Calculated properties

AlTaO4 in I41md, (110) surface, 9.2 Å film by DFT-PBE → E$_{vac}$ − E$_{CBM}$ 4.9 eV
R8 Si(10$\bar{1}$1) surface, 5.8 Å film, hydrogen-capped by DFT-PBE → E$_{vac}$ − E$_{CBM}$ 3.5 eV
Si$_{3}$H, atomically thin sheet by DFT (LDA) → E$_{vac}$ − E$_{CBM}$ 4.0 eV
In2Ga2TeSe3, sheet by DFT-r2SCAN (remark: doubtful) → E$_{vac}$ − E$_{CBM}$ 4.0 eV
rhombohedral BN, atomically thin sheet, 4 layers by r2SCAN+rVV10 (remark: doubtful) → E$_{vac}$ − E$_{CBM}$ 1.1 eV [measured: BN (cubic, F-43m): electron affinity = -0.3 eV]
Cd$_{3}$F$_{2}$Br$_{4}$(100) surface in #139, 8.1 Å film by PBE+D4 → E$_{vac}$ − E$_{CBM}$ 4.9 eV
Cd2PCl in P3m1, (11-20) surface, 6.5 Å film by DFT-PBEsol → E$_{vac}$ − E$_{CBM}$ 4.3 eV
TiSi$_{3}$C$_{4}$(11$\bar{2}$0) surface in #156, 7.8 Å film by DFT-PBEsol → E$_{vac}$ − E$_{CBM}$ 4.2 eV
BiSbTe$_{3}$ in #10, atomically thin sheet, 1 layer by r2SCAN+D3(BJ) → E$_{vac}$ − E$_{CBM}$ 4.2 eV
Ge$_{5}$Si(100) surface in #44, 4.0 Å film, hydrogen-capped by DFT-PBE → E$_{vac}$ − E$_{CBM}$ 3.0 eV
ordered Ga$_{0.6}$Al$_{0.4}$As$_{0.8}$Sb$_{0.2}$(11$\bar{2}$0) surface in #160, 4.1 Å film by vdW-DF-cx → E$_{vac}$ − E$_{CBM}$ 3.5 eV
Ag2Se in P212121, (100) surface, 9.0 Å film by rSCAN → E$_{vac}$ − E$_{CBM}$ 4.2 eV